First-principles data

Compound, Symmetry, System, Method, Remark, Result
Zn2AsBr, P3m1, -1.5% biaxial strain in the (11-20) plane, PET-MAD-S 1.6 (machine-learned potential), -, "energy relative to the unstrained cell 2.029 meV/atom; mean in-plane stress, positive in tension -0.839 GPa"
C2NbSi, No. 156, -, LAK, -, computed band gap 0.0 eV
rock-salt LuTe, Fm-3m, -, DFT (PBEsol), without LO-TO splitting, highest zone-center phonon 153 cm-1
Rb3K3Au2O2 (rubidium potassium gold oxide), No. 115, -2.4% uniaxial strain along [110], DFT (PBE), -, "energy relative to the unstrained cell 1.529 meV/atom; uniaxial stress, positive in tension -0.580 GPa"
CsCl-type AuY, -, on the lattice of YZn, DFT (PBEsol), -, density of states within about 0.2 eV of the Fermi level 0.611 states/eV per atom; mean Fermi velocity 6.053 10⁵ m/s; shear modulus (Hill average) 37.72 GPa; Young's modulus (Hill average) 101.2 GPa; elastic constant C11 149.9 GPa; elastic constant C12 85.31 GPa
C15 NaPt2, No. 227, -, DFT (PBE), -, shear modulus (Hill average) 67.68 GPa; Young's modulus (Hill average) 171.8 GPa; elastic constant C11 192.2 GPa; elastic constant C12 90.14 GPa; elastic constant C44 81.76 GPa; Poisson's ratio (Hill average) 0.269
YRu3Si2, P6/mmm, -, revPBE, -, formation energy -0.6 eV/atom
InGaPAs, P3m1, -2% uniaxial strain along [0001], PET-OMat-S (machine-learned potential), -, lowest optical phonon at the zone centre (negative if imaginary) 48.17 cm⁻¹
TlYTe2 (thallium yttrium telluride), No. 140, -, DFT-LDA, -, volume 30 Å³/atom
intermetallic FeCo6Pt, No. 123, -, PET-OMat-S (machine-learned potential), without LO-TO splitting, highest zone-center phonon 249 cm-1
BaBrSb, No. 43, -, DFT (PBEsol), -, formation energy -1.0 eV/atom
MnPtNi6, Fm-3m, -, PET-OMat-S (machine-learned potential), -, shear modulus (Hill average) 90.77 GPa; Young's modulus (Hill average) 236.3 GPa; elastic constant C11 269.9 GPa; elastic constant C12 162.9 GPa; elastic constant C44 129.4 GPa; Poisson's ratio (Hill average) 0.302